Be_i migration in ditungsten carbide (space group P-31m, trigonal) was studied in r2SCAN (remark: not checked against measurements), where its migration barrier (within the (001) plane) equals 2.11 eV, its migration barrier (in all three dimensions) equals 2.65 eV and its solution energy at the highest saddle (against bulk Be) equals 3.79 eV.
Within LAK on r2SCAN geometries, a Ga atom (bonded to 4 O; 3.98 Å from the defect) at an O vacancy (charge 0; the missing O was bonded to 4 Zn; nearest metals Zn at 1.4 Å, Zn at 1.4 Å, Zn at 1.7 Å, Zn at 3.1 Å and Zn at 3.4 Å) in amorphous Ga-Zn oxide (Ga:Zn = 1:2) (remark: such values missed their lab check; a learned potential made the glass) is found to have a quadrupole coupling C_Q of ⁷¹Ga of -11.8 MHz.
Within r2SCAN, a N-for-O substitution complexed with a missing O atom (N_O–v_O) in zircon-type ZrSiO4 (charge state -1) (remark: such values missed their lab check, which had only other elements) is found to have an initial-state Zr 3d binding-energy shift from the perfect crystal (one atom 1.7 Å from the defect's centre) of -0.74 eV and an initial-state Zr 3d binding-energy shift from the perfect crystal (one atom 1.8 Å from the defect's centre) of -1.15 eV.
A Ge-for-S substitution (Ge_S) in B1 lead(II) sulfide was studied in r2SCAN+rVV10 with HSE06 band edges (remark: spin-orbit coupling matters here, and is left out; a lower state may be missing; this method missed its lab check), where its transition level above valence band (-1/-2) equals 0.20 eV and its transition level below conduction band (-1/-2) equals 0.60 eV.